According to RPBE, niobium(III) nitride (Fm-3m) (sheared along [001] on (110), cell otherwise free to relax) (remark: in r2SCAN the structure is unstable, or nearly so, even before it's strained) has a true shear stress (at 49% shear strain) of 50.8 GPa.

At the harmonic transition-state theory on rev-vdW-DF2 level, the surface reaction SiH4(ads) → SiH3(ads) + H(ads) on Co/Si-terminated CoSi(100) initially covered with PF3 at 4.3 per nm² (supercell area of 1.17 nm²) (remark: this method missed its lab check on clean surfaces' barriers) shows a log10 of the forward rate constant in s⁻¹ (200 °C) of 12.0, a log10 of the forward rate constant in s⁻¹ (300 °C) of 12.2, a log10 of the forward rate constant in s⁻¹ (400 °C) of 12.3, a log10 of the backward rate constant in s⁻¹ (300 °C, per site at unit coverages) of 11.3 and a log10 of the reaction probability per collision from the gas (300 °C, if the layer doesn't block it) of 0.0.

According to HISS, an O-containing As vacancy near the interface of Al2O3 on an As-terminated In0.5Ga0.5As(001) surface (1.1 Å deep in In0.5Ga0.5As, interface 1, top As-terminated In0.5Ga0.5As(001)/Al2O3 interface) (remark: one site in one model; shallow levels aren't counted; includes a wider rearrangement of the stack) has a stable charge with the Fermi level at the VBM of In0.5Ga0.5As of 1 e and a stable charge with the Fermi level at the CBM of In0.5Ga0.5As of -1 e.

According to transition-state theory on r2SCAN+rVV10, the reaction Si-O + H2S → Si-SH + H-O of one molecule with one Si-O bond in porous organosilicate glass (SiCOH) with two methyl groups to three Si (modelled as Si27C18O45H54) (at one 1.61 Å bond picked for a low transition state, with the attacked Si bonded to 4 O, and the leaving O to 2 Si at an angle of 146° to the bond) (remark: not checked against measurements; the glass is a bond-switching model; rough, as the saddle's unstable mode wasn't resolved; no tunnelling or back reaction) has a log10 of the prefactor in s⁻¹ (including the zero-point term, 900 °C) of 10.1.

According to RPBE//rev-vdW-DF2, the reaction Ru(Me-amd)2(CO)2* → Ru(Me-amd)(CO)2* + Me-amd* on Ru(10-15) precovered with 11.8 H per nm² (1.69 nm² cell, Me-amd: N,N'-dimethylacetamidinate) (remark: the barrier may be far too high, as the path may not begin at the reactant's lowest pose; the saddle has no imaginary mode on a rigid slab; any barrier to entering the layer is left out) has an energy of the transition state relative to the gas-phase reactant of 0.46 eV.

According to r2SCAN+rVV10, layered hexagonal (held flat) AlN with Ca on 16.7% of the cation sites and Ti on 16.7% of the cation sites (clamped to the wurtzite phase's (0001) plane at -3% biaxial strain, one quasi-random Al32Ca8Ti8N48 cell) has a volume per cation site of 23.38 Å³, a c/a ratio of 1.723 and a mean in-plane stress (positive if tensile) of -17.3 GPa.

At the r²SCAN level, an extra Rh atom in silicon-rich hydrogenated amorphous silicon nitride (SiN:H) with 13% H (charge -1, mean over cells' lowest sites) (remark: the glass is a bond-switching model) shows a net spin moment of 0.0 μB.

At the PBEsol on r2SCAN geometries level, substitutional Be on the Ta site in amorphous Ta75Si25 (mean value over the sites sampled) (remark: not checked against measurements; a learned potential made the glass; sites were chosen for an easy hop of the host's atom) shows a binding energy to a neighbouring Ta vacancy (positive if they attract) of -0.06 eV, a barrier to hop into a neighbouring Ta vacancy of 0.52 eV and an activation energy of the vacancy hop relative to Ta's own (barrier difference less binding) of 0.18 eV.